Computed values

When CsKInBi (R3m) is calculated with hybrid DFT (HSE06), the V/N is 45 Å^3/atom.

We ran PBEsol+D3 on SrMgLa2O5 (Immm) and found that its V/N is 15 Å^3/atom.

When Au3InSbBi (P21/m) is calculated with hybrid DFT (HSE06), the density of electronic states g(E) within roughly 0.4 eV on either side of the Fermi level is 0.290 states/eV per atom.

When In2AlSb2As (Cm) is calculated with DFT (r2SCAN), the calculated density is 5.164 g/cc, the nearest-neighbor distance averaged over all atoms is 2.601 Å, the lattice parameter along the a axis is 14.65 Å, the unit cell dimension b is 4.442 Å, the cell length c is 6.274 Å and the conventional unit cell angle β is 115.0 deg.

When PuPt2Si2 (P4/nmm) (+0.5% biaxial strain in the (001) plane) is calculated with DFT (r2SCAN) (remark: not the ground state), the magnetic moment is 1.1 Bohr magnetons per atom.

When CuAl (Pm-3m) is calculated with DFT (PBEsol), the density of electronic states g(E) within roughly 0.2 eV on either side of the Fermi level is 0.313 states/eV per atom and the Fermi-surface average of v_F is 8.855 10⁵ m/s.

When Zr2Nb2Ge3 (C2/m) (+2.25% biaxial strain in the (001) plane) is calculated with SevenNet-0 (machine-learned potential), the strain energy per atom is 8.317 meV per atom and the mean in-plane stress σ_∥ (positive = tensile) is 3.093 GPa.

We ran DFT (r2SCAN) on ZrNbMn2 (I41/amd) (antiferromagnetic order between adjacent (110) planes) (remark: doubtful: it includes the strain energy of another functional's geometry) and found that its total energy relative to the ferromagnetically initialized calculation is 9.85 meV per Mn atom.

When CsRbNbCl4Br2 (I-4m2) (-1.5% uniaxial strain along [001]) is calculated with DFT (PBEsol), the density of electronic states g(E) within roughly 0.2 eV on either side of the Fermi level is 1.104 states/eV per atom, the strain energy per atom is 0.324 meV per atom and the uniaxial normal stress (compression negative) is -0.193 GPa.

We ran DFT (r2SCAN) on Si2CGe (C2/m) and found that its Fermi-surface average of v_F is 7.640 10⁵ m/s.

When Co5Al7 (Amm2) is calculated with HISS, the calculated electronic band gap is 0.0 eV.

When Ti6ZnSn (P4/mmm) ((001) in-plane biaxial strain of +0.75%) is calculated with SOGGA, the calculated electronic band gap is 0.0 eV.

We ran hybrid DFT (HSE06) on ZnLa2C2 (I4/mmm) and found that its calculated electronic band gap is 0.0 eV.

We ran DFT (LDA) on Ga4As3P (P-43m) and found that its V/N is 22 Å^3/atom.

When MnGe2 (P4/mmm) (antiferromagnetic order between adjacent (110) planes) is calculated with DFT (PBEsol), the density of electronic states g(E) within roughly 0.4 eV on either side of the Fermi level is 0.825 states/eV per atom, the max. atomic spin moment m_s is 0.000 μ_B and the total energy relative to the ferromagnetically initialized calculation is 23.05 meV per Mn atom.

We ran DFT (r2SCAN) on Fe7Pb7F34 (C2/m) (remark: not the ground state) and found that its max. atomic spin moment m_s is 4.116 μ_B.